O₂/Cu(111); r2SCAN+rVV10//rev-vdW-DF2 (remark: the same calculation in rev-vdW-DF2 missed its lab check on binding energies); free energy of adsorption with harmonic vibrational contributions at 200 °C and 10 Pa: 0.03 eV; free energy of adsorption with harmonic vibrational contributions at 300 °C and 10 Pa: 0.28 eV; free energy of adsorption with harmonic vibrational contributions at 400 °C and 10 Pa: 0.52 eV
NH₃ on Si/Ti-terminated Ti₅Si₃(0001); optB88-vdW//rev-vdW-DF2 (remark: the same calculation in rev-vdW-DF2 missed its lab check on binding energies; the program warned about an electronic state); free energy of adsorption with harmonic vibrational contributions at 200 °C and 10 Pa: -0.11 eV; free energy of adsorption with harmonic vibrational contributions at 300 °C and 10 Pa: 0.11 eV; free energy of adsorption with harmonic vibrational contributions at 400 °C and 10 Pa: 0.33 eV